Calculated properties

At the r2SCAN+rVV10 level, triclinic H2 I8 Pd1 (P-1, no. 2) shows a computed minimum vertical band gap in the presence of SOC of 1.19 eV. According to r²SCAN, tetragonal Al4 O12 Sb2 Sr1 (I4/m, no. 87) has a computed minimum vertical band gap in the presence of SOC of 4.23 eV. At the r2SCAN+rVV10 level, monoclinic Hf1 Na1 Rb1 Te3 (C2/c, no. 15) shows a computed minimum vertical band gap in the presence of SOC of 1.35 eV. At the r2SCAN+rVV10 level, rhombohedral Ca2 I6 Pb1 (R-3m, no. 166) shows a computed minimum vertical band gap in the presence of SOC of 2.03 eV. According to r2SCAN+rVV10, monoclinic Cs4 Pb1 S3 (P21, no. 4) has a computed minimum vertical band gap in the presence of SOC of 2.38 eV. At the r2SCAN+rVV10 level, trigonal Hf1 I6 Ru1 (P-31m, no. 162) shows a computed minimum vertical band gap in the presence of SOC of 1.41 eV. According to r2SCAN+rVV10, rhombohedral Bi2 Cs2 K2 Zn1 (R-3m, no. 166) has a computed minimum vertical band gap in the presence of SOC of 0.68 eV. According to r²SCAN, rhombohedral F7 Tl3 Zr1 (R3m, no. 160) has a computed minimum vertical band gap in the presence of SOC of 3.75 eV. According to r2SCAN+rVV10, orthorhombic Cl3 Hg1 Li1 (Cmc21, no. 36) has a computed minimum vertical band gap in the presence of SOC of 2.38 eV. At the r2SCAN+rVV10 level, monoclinic Br2 C2 O4 Pb2 (C2/m, no. 12) shows a computed minimum vertical band gap in the presence of SOC of 2.95 eV. At the r2SCAN+rVV10 level, triclinic As2 I4 (P-1, no. 2) shows a computed minimum vertical band gap in the presence of SOC of 1.72 eV. According to r2SCAN+rVV10, monoclinic Ba3 Bi1 Sb1 (P21/c, no. 14) has a computed minimum vertical band gap in the presence of SOC of 0.61 eV.